Computed values

## K$_3$LiPu$_2$O$_9$ in #164
r²SCAN+U results
energy above the convex hull: 77 meV/atom
crystal density: 5.78 g/cm3

## pyrochlore Hg$_2$Ni$_2$OF$_6$
r²SCAN+U shifted to the HSE06 gap results
direct absorption coefficient at 589 nm: 0.00 per μm
ideal solar conversion efficiency of a 0.5 micron thick PV cell without phonon-assisted absorption: 2.0 %

## RhSbSe3 in Pnma
r²SCAN with spin–orbit coupling results
energy separation of the spin-split valence bands: 0.00 meV
valence-band spin-splitting strength α$_v$: 0.00 eV Å
conduction band spin-splitting energy: 0.00 meV
conduction-band spin-splitting constant α: 0.00 eV Å

## SrNi$_3$Si$_2$ in #194
r2SCAN results
number of electrons in occupied 3d states per Ni atom: 8.9
barycentre of the filled part of the Ni 3d band referenced to the Fermi energy: -2.17 eV
number of electrons in occupied 3p states per Si atom: 3.3
barycentre of the filled part of the Si 3p band referenced to the Fermi energy: -3.50 eV

## Na3Sc2(PO4)3 in Cc
r2SCAN results
energy offset between the first and second valence bands: 0.00 eV

## Ca$_2$YZn$_4$Si$_4$ in #71
r2SCAN results
real part of the dielectric constant at a wavelength of 633 nm: 8.9
ε$_2$ at 633 nm: 15

## Rb2AgSbCl6 in P21/c
r²SCAN+rVV10 results
rubidium electric field gradient (V$_{zz}$): 1.62 ×10²¹ V/m²
Rb quadrupolar asymmetry parameter η$_Q$: 0.48
absolute value of the nuclear quadrupole coupling constant of rubidium: 5.22 MHz
highest NQR transition frequency for Rb: 2.71 MHz
silver electric field gradient (V$_{zz}$): -0.62 ×10²¹ V/m²
Ag quadrupolar asymmetry parameter η$_Q$: 0.11

## C$_{22}$H$_{22}$Cl$_2$CuN$_2$O$_8$S$_2$ in #2
HSE06 results
computed smallest direct gap: 3.26 eV

## LaHPo in #187
r2SCAN results
nearest-neighbour La–H distance: 2.48 Å
nearest-neighbour H–Po distance: 3.37 Å

## VCoTe4 in Pmn21
HSE06 results
computed VBM–CBM gap: 0.00 eV

## KUBr$_6$ in #12
r²SCAN+rVV10 shifted to the HSE06 gap results
n (λ = 589 nm, E at 33° to c): 1.99
refractive index n$_b$ at 589 nm: 2.00
n (λ = 589 nm, E at 47° to a): 2.02

## K$_2$SrPuO$_4$ in #10
r²SCAN+U results
computed VBM–CBM gap: 1.99 eV

## TbZnPO in R-3m
r2SCAN results
average volume of terbium atoms by Bader partitioning: 15.0 Å^3
average volume of zinc atoms by Bader partitioning: 12.9 Å^3
average volume of phosphorus atoms by Bader partitioning: 24.0 Å^3
average volume of oxygen atoms by Bader partitioning: 14.2 Å^3

## La8Pd4O21 in P63cm
r2SCAN results
La 5d projected DOS at the Fermi level (states/eV per La atom): 0.060
La 4f projected DOS at the Fermi level (states/eV per La atom): 0.038
Pd 4d projected DOS at the Fermi level (states/eV per Pd atom): 1.18
O 2p projected DOS at the Fermi level (states/eV per O atom): 0.61

## AlB2-type CaGa$_2$ in #191
r2SCAN results
unscreened Drude ħω_p: 4.50 eV
minimum unscreened ħω_p over polarizations: 4.34 eV
lowest plasmon excitation energy: 13.06 eV
solar absorptance of an opaque sample: 50 %
T$_{vis}$ of a 10 nm film: 29 %
hyperbolic bandwidth: 0.00 eV

## BiIn$_2$Se$_4$ in #74
r²SCAN+rVV10 results
ω$_p$: 3.09 eV
√⟨v_F²⟩: 6.61 ×10⁵ m/s
λ × ρ$_0$: 34.2 ×10⁻¹⁶ Ω m²
smallest principal plasma frequency: 2.71 eV
Drude plasma energy (maximum over directions): 3.44 eV
product of resistivity and electron mean free path along the most favourable axis: 28.3 ×10⁻¹⁶ Ω m²